PBEsol predicts that Ni4CoFeTa2 [Cmmm] has an enthalpy of mixing ΔH_mix from the I4/mmm end members TaCoNi2 and TaFeNi2 of 5.493 meV per atom, a ν (Hill average) of 0.309, a polycrystalline longitudinal sound velocity of 5.542 km s⁻¹, a polycrystalline transverse sound velocity of 2.915 km s⁻¹ and a θ_D from the mean sound velocity of 425.0 K.